r²SCAN+D4 predicts that ClF<sub>2</sub>NO<sub>2</sub> (No. 2) has an energy above the lowest-energy combination of other phases of 32 meV/atom. r²SCAN+D4 gives HfPtS<sub>2</sub>Se<sub>2</sub> (No. 166) an energy above the lowest-energy combination of other phases of 11 meV/atom. r²SCAN+rVV10 gives Cl<sub>6</sub>Hg<sub>4</sub>Ta (No. 12) an energy above the lowest-energy combination of other phases of 6 meV/atom and a D(E<sub>F</sub>) of 0.12 per eV per atom. r²SCAN predicts that V3BN (Cmcm) has an energy above the lowest-energy combination of other phases of 26 meV/atom and a D(E<sub>F</sub>) of 0.48 per eV per atom. r²SCAN+U predicts that InAlMoO6 (P321) has an energy above the lowest-energy combination of other phases of 62 meV/atom. r²SCAN gives AlNbV2O9 (C2/m) an energy above the lowest-energy combination of other phases of 78 meV/atom. r²SCAN predicts that Ba<sub>2</sub>H<sub>4</sub>La<sub>3</sub>P<sub>3</sub> (No. 139) has an energy above the lowest-energy combination of other phases of 30 meV/atom. r²SCAN predicts that BeCN<sub>2</sub>Si<sub>2</sub> (No. 8) has an energy above the lowest-energy combination of other phases of 108 meV/atom. r²SCAN gives GeNaNbO<sub>5</sub> (No. 9) an energy above the lowest-energy combination of other phases of -6 meV/atom. r²SCAN predicts that CdInLiS<sub>2</sub> (No. 160) has an energy above the lowest-energy combination of other phases of 23 meV/atom. r²SCAN+rVV10 gives BF<sub>4</sub>Ga (No. 60) an energy above the lowest-energy combination of other phases of 32 meV/atom. r²SCAN predicts that CFLa<sub>2</sub> (No. 164) has an energy above the lowest-energy combination of other phases of 24 meV/atom and a D(E<sub>F</sub>) of 0.42 per eV per atom. r²SCAN+rVV10 gives BaRb<sub>3</sub>SbTe (No. 187) an energy above the lowest-energy combination of other phases of 30 meV/atom. r²SCAN+rVV10 gives Li<sub>4</sub>Si<sub>3</sub>Zn<sub>5</sub> (No. 156) an energy above the lowest-energy combination of other phases of 55 meV/atom and a D(E<sub>F</sub>) of 0.11 per eV per atom. r²SCAN predicts that KLaO<sub>6</sub>Ti<sub>2</sub> (No. 38) has an energy above the lowest-energy combination of other phases of -20 meV/atom. r²SCAN gives AgBi<sub>2</sub>O<sub>6</sub>Sr (No. 65) an energy above the lowest-energy combination of other phases of 63 meV/atom. r²SCAN predicts that LaP<sub>2</sub>Pd<sub>2</sub>Th (No. 164) has an energy above the lowest-energy combination of other phases of 20 meV/atom and a D(E<sub>F</sub>) of 0.56 per eV per atom. r²SCAN+rVV10 predicts that OPb (No. 62) has an energy above the lowest-energy combination of other phases of 35 meV/atom. r²SCAN+rVV10 gives AlInLa<sub>6</sub> (No. 123) an energy above the lowest-energy combination of other phases of 21 meV/atom and a D(E<sub>F</sub>) of 1.53 per eV per atom. rev-vdW-DF2 gives BrF<sub>3</sub>Ti (No. 36) an energy above the lowest-energy combination of other phases of 16 meV/atom. r²SCAN gives CsNbMoO6 (Ima2) an energy above the lowest-energy combination of other phases of -26 meV/atom and an energy of cohesion of 5.82 eV per atom. r²SCAN predicts that Mg2Zn2Mo5N9 (P-6m2) has an energy above the lowest-energy combination of other phases of 34 meV/atom and a D(E<sub>F</sub>) of 0.14 per eV per atom. r²SCAN+rVV10 gives AuCs<sub>3</sub>Te<sub>2</sub> (No. 167) an energy above the lowest-energy combination of other phases of 1 meV/atom. r²SCAN+rVV10 predicts that Al<sub>3</sub>Co<sub>2</sub>Na<sub>5</sub>O<sub>10</sub> (No. 12) has an energy above the lowest-energy combination of other phases of 4 meV/atom. r²SCAN+rVV10 gives ZnB2N2 (R-3m) an energy above the lowest-energy combination of other phases of 67 meV/atom and a D(E<sub>F</sub>) of 0.07 per eV per atom. r²SCAN predicts that AlPtSi (No. 216) has an energy above the lowest-energy combination of other phases of -30 meV/atom and a D(E<sub>F</sub>) of 0.30 per eV per atom. r²SCAN+D4 gives PBr3 (R-3) an energy above the lowest-energy combination of other phases of 13 meV/atom. r²SCAN predicts that GeHSc (No. 63) has an energy above the lowest-energy combination of other phases of 35 meV/atom and a D(E<sub>F</sub>) of 0.23 per eV per atom. r²SCAN gives Y6Th9P16 (R-3m) an energy above the lowest-energy combination of other phases of 49 meV/atom and a D(E<sub>F</sub>) of 0.29 per eV per atom. r²SCAN predicts that N<sub>3</sub>RuTh<sub>2</sub> (No. 71) has an energy above the lowest-energy combination of other phases of 1 meV/atom and a D(E<sub>F</sub>) of 0.26 per eV per atom. r²SCAN+rVV10 predicts that Br<sub>6</sub>CdCs<sub>2</sub>Sr (No. 164) has an energy above the lowest-energy combination of other phases of 34 meV/atom. r²SCAN gives BLaN<sub>2</sub> (No. 166) an energy above the lowest-energy combination of other phases of 91 meV/atom.